hexagonal Ba₃MgRh₂O₉ (barium magnesium rhodium oxide) (P6₃/mmc, hexagonal), calculated at 300 K by DFT (r2SCAN) -> frequency below which phonons contribute 50% of κL in 100 nm grains 62 cm^-1, frequency below which phonons contribute 90% of κL in 100 nm grains 222 cm^-1
CaIn2S4 (Cccm), at 300 K by DFT (r2SCAN) -> frequency below which phonons contribute 50% of κL in 100 nm grains 57 cm^-1, frequency below which phonons contribute 90% of κL in 100 nm grains 159 cm^-1
trigonal NiGeF₆ (P3̄1c, trigonal), calculated at 300 K by r²SCAN+U -> frequency below which phonons contribute 50% of κL in 100 nm grains 83 cm^-1, frequency below which phonons contribute 90% of κL in 100 nm grains 201 cm^-1
orthorhombic ZnAlCrO₄ (zinc aluminum chromium oxide) (Imma, orthorhombic), calculated at 300 K by r²SCAN+U -> frequency below which phonons contribute 50% of κL in 100 nm grains 127 cm^-1, frequency below which phonons contribute 90% of κL in 100 nm grains 316 cm^-1
cubic ErPdSb (erbium palladium antimonide) (F4̄3m, cubic), calculated at 600 K by DFT (r2SCAN) -> frequency below which phonons contribute 50% of κL in 100 nm grains 69 cm^-1, frequency below which phonons contribute 90% of κL in 100 nm grains 122 cm^-1
rutile-type NiF₂, calculated at 600 K by r²SCAN+U -> frequency below which phonons contribute 50% of κL in 100 nm grains 123 cm^-1, frequency below which phonons contribute 90% of κL in 100 nm grains 241 cm^-1
Mg3MnS4 (P2/c), at 300 K by DFT (r2SCAN) -> frequency below which phonons contribute 50% of κL in 100 nm grains 102 cm^-1, frequency below which phonons contribute 90% of κL in 100 nm grains 262 cm^-1
tetragonal NdZnAsO (P4/nmm, tetragonal), calculated at 300 K by DFT (r2SCAN) -> frequency below which phonons contribute 50% of κL in 100 nm grains 80 cm^-1, frequency below which phonons contribute 90% of κL in 100 nm grains 391 cm^-1
orthorhombic ZnP₂ (zinc phosphide) (Pna2₁, orthorhombic), calculated at 600 K by DFT (r2SCAN) -> frequency below which phonons contribute 50% of κL in 100 nm grains 68 cm^-1, frequency below which phonons contribute 90% of κL in 100 nm grains 143 cm^-1
monoclinic Cd₂Ge₂As₃P (C2, monoclinic), calculated at 300 K by r²SCAN+rVV10 -> frequency below which phonons contribute 50% of κL in 100 nm grains 53 cm^-1, frequency below which phonons contribute 90% of κL in 100 nm grains 124 cm^-1
congolite (Fe₃B₇O₁₃Cl), calculated at 300 K by r²SCAN+U -> frequency below which phonons contribute 50% of κL in 100 nm grains 91 cm^-1, frequency below which phonons contribute 90% of κL in 100 nm grains 332 cm^-1
Ba2ScAlTe5 (Cmc21), at 300 K by r²SCAN+rVV10 -> frequency below which phonons contribute 50% of κL in 100 nm grains 42 cm^-1, frequency below which phonons contribute 90% of κL in 100 nm grains 105 cm^-1
W3MoSe4S4 (P3m1), at 600 K by r²SCAN+rVV10 -> frequency below which phonons contribute 50% of κL in 100 nm grains 98 cm^-1, frequency below which phonons contribute 90% of κL in 100 nm grains 142 cm^-1
monoclinic BaSc₂Si₃O₁₀ (P2₁/m, monoclinic), calculated at 600 K by DFT (r2SCAN) -> frequency below which phonons contribute 50% of κL in 100 nm grains 74 cm^-1, frequency below which phonons contribute 90% of κL in 100 nm grains 414 cm^-1
rhombohedral FeSO₃ (R3̄, rhombohedral), calculated at 600 K by r²SCAN+U -> frequency below which phonons contribute 50% of κL in 100 nm grains 55 cm^-1, frequency below which phonons contribute 90% of κL in 100 nm grains 177 cm^-1
double perovskite NaLa₂TaO₆, calculated at 300 K by DFT (r2SCAN) -> frequency below which phonons contribute 50% of κL in 100 nm grains 54 cm^-1, frequency below which phonons contribute 90% of κL in 100 nm grains 263 cm^-1